Calculated properties

With LAK on r2SCAN geometries, we obtain for an O atom (bonded to 1 In and 2 Ga; to 3 Ga without the defect; 3.76 Å from the defect) at interstitial H (charge -1; as a hydroxyl; nearest metals Ga at 2.1 Å, Ga at 2.3 Å, In at 2.4 Å, Zn at 2.7 Å and Zn at 3.2 Å) in amorphous 2:3:1 indium-gallium-zinc oxide (remark: such values missed their lab check; a learned potential made the glass; the structure isn't a minimum in HSE06; metals trap two of the electrons, and in HSE06 such forms are almost never as stable as charge +1) a NQCC C_Q for ¹⁷O of 4.39 MHz. Calculations on gaseous AlH(OiPr) (name: hydrido(isopropoxo)aluminium) with binary-encounter-Bethe (BEB) theory on G0W0 levels//ωB97X-D3(BJ) (remark: not checked against measurements) yield an electron energy at which the ionization cross section peaks of 70 eV.